DFT results

When an O atom (bonded to 3 Ga; 3.06 Å from the defect) at interstitial H (charge -1; as a hydroxyl; nearest metals Ga at 2.5 Å, Zn at 2.5 Å, Zn at 2.5 Å, Zn at 2.6 Å and Ga at 2.7 Å) in a-GaZnO (Ga:Zn = 2:1) is calculated with LAK on r2SCAN geometries (remark: such values missed their lab check; a learned potential made the glass; metals trap two of the electrons; includes a lasting rearrangement of the glass), the C_Q(¹⁷O) is 5.08 MHz. We ran r2SCAN meta-GGA on an O atom (bonded to 3 In; 3.73 Å from the defect) at interstitial H (charge +1; as a hydroxyl; nearest metals In at 2.6 Å, Ga at 2.7 Å, In at 2.7 Å, In at 2.9 Å and In at 3.0 Å) in amorphous oxide with a metal composition of In:Ga:Zn = 3:1:1 (remark: such values missed their lab check; a learned potential made the glass) and found that its C_Q(¹⁷O) is -3.73 MHz and its EFG asymmetry parameter η is 0.49. We ran LAK on r2SCAN geometries on an O atom (bonded to 1 In and 2 Ga; 3.30 Å from the defect) at an O vacancy (charge 0; the missing O was bonded to 2 In and 1 Ga; nearest metals Ga at 1.6 Å, In at 1.7 Å, In at 2.7 Å, In at 2.9 Å and Ga at 3.4 Å) in amorphous In-Ga oxide (In:Ga = 1:2) (remark: such values missed their lab check; a learned potential made the glass) and found that its C_Q(¹⁷O) is 5.74 MHz. We ran HSE06 on r2SCAN geometries on an O atom (bonded to 1 In, 1 Ga and 1 Zn; 3.68 Å from the defect) at interstitial H (charge -1; as a hydroxyl; nearest metals Ga at 2.6 Å, Ga at 2.6 Å, Ga at 2.8 Å, Ga at 3.4 Å and Zn at 3.4 Å) in amorphous In-Ga-Zn oxide (In:Ga:Zn = 2:3:1) (remark: such values missed their lab check; a learned potential made the glass; it may ionize in a larger cell; metals trap two of the electrons, and in HSE06 such forms are almost never as stable as charge +1) and found that its C_Q(¹⁷O) is 4.60 MHz. When an O atom (bonded to 1 Ga and 3 Zn at 1.90 to 2.03 Å) in a-GaZnO (Ga:Zn = 1:5) (defect-free, quenched sample 6) is calculated with HSE06 on r2SCAN geometries (remark: such values missed their lab check; a learned potential made the glass), the C_Q(¹⁷O) is 1.85 MHz. When an O atom (bonded to 1 In and 2 Ga; 3.32 Å from the defect) at interstitial H (charge +1; as a hydroxyl; nearest metals Ga at 2.3 Å, Zn at 2.5 Å, Ga at 2.7 Å, In at 2.7 Å and Ga at 3.0 Å) in amorphous oxide with a metal composition of In:Ga:Zn = 3:2:1 is calculated with LAK on r2SCAN geometries (remark: such values missed their lab check; a learned potential made the glass), the C_Q(¹⁷O) is 4.76 MHz. We ran LAK on r2SCAN geometries on an O atom (bonded to 3 Ga and 1 Zn; to 2 Ga and 1 Zn without the defect; 2.72 Å from the defect) at interstitial H (charge -1; as a hydroxyl; nearest metals Ga at 2.4 Å, Ga at 2.5 Å, Ga at 2.5 Å, Ga at 2.6 Å and Zn at 2.6 Å) in a-GaZnO (Ga:Zn = 5:1) (remark: such values missed their lab check; a learned potential made the glass; metals trap two of the electrons; includes a lasting rearrangement of the glass; the sign means little, as η is near 1) and found that its C_Q(¹⁷O) is 2.67 MHz. When an O atom (bonded to 2 In and 1 Ga; to 1 In and 2 Ga without the defect; 1.81 Å from the defect) at an O vacancy with one H 3.7 Å away (charge -1; as H on metal; the missing O was bonded to 1 In and 2 Ga; the metals nearest to the vacant site are In at 1.5 Å, In at 2.0 Å, In at 2.4 Å, In at 3.3 Å and Ga at 3.3 Å) in a-InGaO (In:Ga = 1:1) is calculated with r2SCAN meta-GGA (remark: such values missed their lab check; a learned potential made the glass; it may ionize in a larger cell; metals trap two of the electrons, and in HSE06 such forms are almost never as stable as charge +1), the C_Q(¹⁷O) is 5.25 MHz and the EFG asymmetry parameter η is 0.40. When an O atom (bonded to 1 In and 2 Ga; 3.62 Å from the defect) at an O vacancy (charge +2; the missing O was bonded to 2 Ga; nearest metals Ga at 2.7 Å, Ga at 2.7 Å, Ga at 2.9 Å, Ga at 2.9 Å and Ga at 3.4 Å) in a-InGaO (In:Ga = 1:5) is calculated with r2SCAN meta-GGA (remark: such values missed their lab check; a learned potential made the glass; includes a lasting rearrangement of the glass), the C_Q(¹⁷O) is 6.05 MHz and the EFG asymmetry parameter η is 0.40. We ran HSE06 on r2SCAN geometries on an O atom (bonded to 1 Ga and 3 Zn; 3.06 Å from the defect) at an O vacancy (charge +2; the missing O was bonded to 1 In and 3 Zn; nearest metals Zn at 2.0 Å, Zn at 2.0 Å, In at 2.4 Å, Zn at 2.5 Å and Zn at 2.9 Å) in amorphous oxide with a metal composition of In:Ga:Zn = 1:3:6 (remark: such values missed their lab check; a learned potential made the glass) and found that its C_Q(¹⁷O) is -2.47 MHz. When an O atom (bonded to 2 In and 2 Zn; 3.78 Å from the defect) at interstitial H (charge -1; as a hydroxyl; nearest metals In at 2.6 Å, In at 2.6 Å, Zn at 2.8 Å, In at 2.9 Å and Zn at 3.1 Å) in amorphous oxide with a metal composition of In:Ga:Zn = 2:1:2 is calculated with r2SCAN meta-GGA (remark: such values missed their lab check; a learned potential made the glass; it may ionize in a larger cell; metals trap two of the electrons, and in HSE06 such forms are almost never as stable as charge +1), the C_Q(¹⁷O) is 1.66 MHz and the EFG asymmetry parameter η is 0.49. We ran LAK on r2SCAN geometries on an O atom (bonded to 2 In and 2 Zn; 3.05 Å from the defect) at interstitial H (charge +1; as a hydroxyl; nearest metals Zn at 2.3 Å, In at 2.6 Å, In at 2.7 Å, In at 2.8 Å and In at 3.0 Å) in a-InZnO (In:Zn = 2:1) (remark: such values missed their lab check; a learned potential made the glass) and found that its C_Q(¹⁷O) is -2.97 MHz. We ran HSE06 on r2SCAN geometries on an O atom (bonded to 2 In and 2 Zn at 1.95 to 2.51 Å) in amorphous In-Zn oxide (In:Zn = 1:2) (defect-free, quenched sample 6) (remark: such values missed their lab check; a learned potential made the glass; the sign means little, as η is near 1) and found that its C_Q(¹⁷O) is 3.07 MHz. When an O atom (bonded to 3 Zn; 3.96 Å from the defect) at interstitial H (charge -1; as a hydroxyl; nearest metals Ga at 2.4 Å, Zn at 2.5 Å, Zn at 2.5 Å, Zn at 2.7 Å and Zn at 2.7 Å) in a-GaZnO (Ga:Zn = 1:2) is calculated with LAK on r2SCAN geometries (remark: such values missed their lab check; a learned potential made the glass; metals trap two of the electrons, and in HSE06 such forms are almost never as stable as charge +1; includes a lasting rearrangement of the glass), the C_Q(¹⁷O) is 4.27 MHz. We ran LAK on r2SCAN geometries on an O atom (bonded to 2 In, 1 Ga and 1 Zn; 3.16 Å from the defect) at an O vacancy with one H 2.0 Å away (charge -1; as H on metal; the missing O was bonded to 3 In; the metals nearest to the vacant site are In at 1.7 Å, In at 1.7 Å, In at 2.2 Å, Ga at 3.6 Å and Ga at 3.6 Å) in amorphous oxide with a metal composition of In:Ga:Zn = 3:1:2 (remark: such values missed their lab check; a learned potential made the glass; metals trap two of the electrons, and in HSE06 such forms are almost never as stable as charge +1) and found that its C_Q(¹⁷O) is 4.18 MHz. When an O atom (bonded to 1 In and 2 Ga; 3.65 Å from the defect) at an O vacancy (charge +2; the missing O was bonded to 2 Ga and 2 Zn; nearest metals Ga at 2.1 Å, Zn at 2.2 Å, Zn at 2.3 Å, Ga at 2.4 Å and In at 3.4 Å) in a-InGaZnO4 (cooling rate 3 K/ps) is calculated with LAK on r2SCAN geometries (remark: such values missed their lab check; a learned potential made the glass), the C_Q(¹⁷O) is 5.00 MHz. We ran HSE06 on r2SCAN geometries on an O atom (neighbours Ga at 1.99 Å (which has 5 O), In at 2.15 Å (5 O), In at 2.22 Å (6 O), In at 2.23 Å (5 O); 2.49 Å from the defect) at an O vacancy holding one H (charge +1; as H on metal; the missing O was bonded to 4 In; nearest metals In at 2.0 Å, In at 2.2 Å, In at 2.3 Å, In at 2.6 Å and In at 3.6 Å) in a-InGaO (In:Ga = 2:1) (remark: such values missed their lab check; a learned potential made the glass) and found that its C_Q(¹⁷O) is 2.55 MHz and its EFG asymmetry parameter η is 0.60. We ran HSE06 on r2SCAN geometries on an O atom (bonded to 3 In; 2.56 Å from the defect) at an O vacancy (charge +2; the missing O was bonded to 4 In; nearest metals In at 2.2 Å, In at 2.4 Å, In at 2.7 Å, In at 2.7 Å and In at 3.3 Å) in amorphous In-Ga oxide (In:Ga = 3:1) (remark: such values missed their lab check; a learned potential made the glass; includes a lasting rearrangement of the glass) and found that its C_Q(¹⁷O) is 5.55 MHz. We ran r2SCAN meta-GGA on an O atom (bonded to 4 In; 3.35 Å from the defect) at interstitial H (charge -1; as H on metal; nearest metals In at 1.8 Å, In at 1.9 Å, In at 3.0 Å, In at 3.5 Å and Zn at 3.6 Å) in amorphous In-Zn oxide (In:Zn = 5:1) (remark: such values missed their lab check; a learned potential made the glass; usually not the lowest form at this charge) and found that its C_Q(¹⁷O) is 1.22 MHz and its EFG asymmetry parameter η is 0.12. We ran HSE06 on r2SCAN geometries on an O atom (bonded to 3 In; 2.89 Å from the defect) at interstitial H (charge +1; as a hydroxyl; nearest metals In at 2.4 Å, In at 2.6 Å, In at 2.7 Å, In at 2.8 Å and In at 3.1 Å) in amorphous oxide with a metal composition of In:Ga:Zn = 10:1:1 (remark: such values missed their lab check; a learned potential made the glass; the sign means little, as η is near 1) and found that its C_Q(¹⁷O) is 4.70 MHz. We ran HSE06 on r2SCAN geometries on an O atom (bonded to 1 In and 2 Ga; 3.78 Å from the defect) at interstitial H (charge -1; as a hydroxyl; nearest metals Ga at 2.5 Å, In at 2.7 Å, In at 3.0 Å, Ga at 3.1 Å and Zn at 3.1 Å) in amorphous oxide with a metal composition of In:Ga:Zn = 1:2:1 (remark: such values missed their lab check; a learned potential made the glass; it may ionize in a larger cell; metals trap two of the electrons, and in HSE06 such forms are almost never as stable as charge +1) and found that its C_Q(¹⁷O) is 5.58 MHz. When an O atom (bonded to 4 In; 3.27 Å from the defect) at interstitial H (charge -1; as a hydroxyl; nearest metals In at 2.6 Å, In at 2.7 Å, In at 2.7 Å, In at 2.9 Å and In at 2.9 Å) in amorphous In2O3 (a-In2O3) is calculated with r2SCAN meta-GGA (remark: such values missed their lab check; a learned potential made the glass; metals trap two of the electrons, and in HSE06 such forms are almost never as stable as charge +1; includes a lasting rearrangement of the glass), the C_Q(¹⁷O) is -3.65 MHz and the EFG asymmetry parameter η is 0.14. We ran r2SCAN meta-GGA on an O atom (bonded to 4 In; 3.83 Å from the defect) at an O vacancy holding two H (charge +2; as one H on metal and a hydroxyl; the missing O was bonded to 3 In and 1 Zn; nearest metals In at 2.0 Å, Zn at 2.3 Å, In at 2.4 Å, In at 2.8 Å and Zn at 2.8 Å) in amorphous In-Ga-Zn oxide (In:Ga:Zn = 2:1:3) (remark: such values missed their lab check; a learned potential made the glass) and found that its C_Q(¹⁷O) is -2.54 MHz and its EFG asymmetry parameter η is 0.11. We ran r2SCAN meta-GGA on an O atom (bonded to 3 In; 3.71 Å from the defect) at interstitial H (charge +1; as a hydroxyl; nearest metals Zn at 2.4 Å, Ga at 2.5 Å, In at 2.6 Å, In at 2.8 Å and In at 2.9 Å) in amorphous In-Ga-Zn oxide (In:Ga:Zn = 4:1:1) (remark: such values missed their lab check; a learned potential made the glass) and found that its C_Q(¹⁷O) is 5.17 MHz and its EFG asymmetry parameter η is 0.18. When an O atom (bonded to 1 In, 1 Ga and 2 Zn; 2.93 Å from the defect) at an O vacancy with one H 2.1 Å away (charge -1; as H on metal; the missing O was bonded to 2 Ga and 1 Zn; the metals nearest to the vacant site are Ga at 1.4 Å, Ga at 1.4 Å, Zn at 2.1 Å, In at 3.1 Å and Zn at 3.1 Å) in amorphous oxide with a metal composition of In:Ga:Zn = 1:1:2 is calculated with LAK on r2SCAN geometries (remark: such values missed their lab check; a learned potential made the glass; metals trap two of the electrons, and in HSE06 such forms are almost never as stable as charge +1; the sign means little, as η is near 1), the C_Q(¹⁷O) is 1.93 MHz. We ran r2SCAN meta-GGA on an O atom (bonded to 3 Ga; 3.63 Å from the defect) at an O vacancy with one H 2.3 Å away (charge -1; as H on metal; the missing O was bonded to 3 Ga; the metals nearest to the vacant site are Ga at 1.0 Å, Ga at 1.7 Å, Ga at 3.0 Å, Ga at 3.5 Å and Ga at 3.6 Å) in amorphous Ga2O3 (a-Ga2O3) (remark: such values missed their lab check; a learned potential made the glass; metals trap two of the electrons; includes a lasting rearrangement of the glass) and found that its C_Q(¹⁷O) is 6.04 MHz and its EFG asymmetry parameter η is 0.39. When an O atom (bonded to 4 Zn; 2.93 Å from the defect) at interstitial H (charge -1; as a hydroxyl; nearest metals Zn at 2.3 Å, Zn at 2.3 Å, Zn at 2.6 Å, In at 2.6 Å and In at 2.6 Å) in amorphous In-Zn oxide (In:Zn = 1:5) is calculated with HSE06 on r2SCAN geometries (remark: such values missed their lab check; a learned potential made the glass; metals trap two of the electrons, and in HSE06 such forms are almost never as stable as charge +1; the sign means little, as η is near 1), the C_Q(¹⁷O) is -2.07 MHz. We ran r2SCAN meta-GGA on an O atom (bonded to 2 Ga and 2 Zn; 3.49 Å from the defect) at interstitial H (charge +1; as a hydroxyl; nearest metals Zn at 2.3 Å, Ga at 2.6 Å, Ga at 2.6 Å, Zn at 2.6 Å and Zn at 2.7 Å) in a-GaZnO (Ga:Zn = 1:1) (remark: such values missed their lab check; a learned potential made the glass; the sign means little, as η is near 1) and found that its C_Q(¹⁷O) is 2.10 MHz and its EFG asymmetry parameter η is 0.99. We ran LAK on r2SCAN geometries on an O atom (bonded to 2 Ga and 1 Zn; 3.38 Å from the defect) at an O vacancy holding two H (charge 0; as two H on metals; the missing O was bonded to 2 Ga and 2 Zn; nearest metals Zn at 1.9 Å, Ga at 2.0 Å, Ga at 2.1 Å, Zn at 2.4 Å and Zn at 3.4 Å) in amorphous oxide with a metal composition of In:Ga:Zn = 1:3:2 (remark: such values missed their lab check; a learned potential made the glass) and found that its C_Q(¹⁷O) is 3.61 MHz. When an O atom (bonded to 2 Ga and 2 Zn; to 3 Ga and 1 Zn without the defect; 2.79 Å from the defect) at interstitial H (charge -1; as a hydroxyl; nearest metals Zn at 2.4 Å, Ga at 2.5 Å, In at 2.6 Å, Zn at 2.7 Å and Zn at 2.7 Å) in amorphous oxide with a metal composition of In:Ga:Zn = 1:4:1 is calculated with LAK on r2SCAN geometries (remark: such values missed their lab check; a learned potential made the glass; it may ionize in a larger cell; metals trap two of the electrons, and in HSE06 such forms are almost never as stable as charge +1), the C_Q(¹⁷O) is -4.16 MHz.